GaAs(110), with one OH on each top Ga and one H on each top As, etch step *Ga + *OH + HF(g) → *Ga-F + H2O(g) (HF turning OH into H2O), surface area of 1.35 nm² per cell / rev-vdW-DF2//r2SCAN+rVV10 (remark: not checked against measurements; the surface is metastable, as it has a lower form) / adsorption energy before reaction (negative if bound) -0.84 eV / reaction energy (from the separated reactants to the separated products) -0.38 eV / reaction energy (from the separated reactants to the adsorbed products, before desorption) -0.84 eV / desorption energy of the gaseous product 0.46 eV
wurtzite GaN with 8.33% Ca and 8.33% Hf on the cation sublattice, (0001) film, 0% biaxial strain, one Ga40Ca4Hf4N48 SQS / DFT-r2SCAN (remark: not checked against measurements) / longitudinal sound speed along c at open circuit 7.05 km/s
formation of SiN(C(CH3)(NCH(CH3)2))(CH(CH3)2)* and I* from SiIN(C(CH3)(NCH(CH3)2))(CH(CH3)2)* on the CoSi(100) surface terminated by Co and Si atoms / r2SCAN+rVV10//rev-vdW-DF2 (remark: the same calculation in rev-vdW-DF2 missed its lab check; the slab's lower magnetic state isn't used) / activation barrier from the adsorbed reactant 0.17 eV
diamond cubic Si (Fd-3m), C–Al complex (C_{i}–Al_{Si}), charge 0, spin 1/2, about C2v symmetry, nucleus: Si with 4 Si at 2.33 to 2.36 Å, 3.24 Å from the atom with the most spin, mean of 4 alike / DFT-HSE06 (remark: the isotropic part lacks core polarization) / isotropic ²⁹Si hyperfine coupling a -34.6 MHz / axial ²⁹Si hyperfine coupling b (A∥ = a + 2b) -4.37 MHz